Calculated properties

- Ag1 Cu2 Ti1 (F-43m): PBEsol average volume per atom 13.9 Å3/atom
- W3GeSi5 (Cm), +1.5% uniaxial strain along [010]: PBEsol (remark: doubtful) density of states within about 0.2 eV of the Fermi energy 0.099 states/eV per atom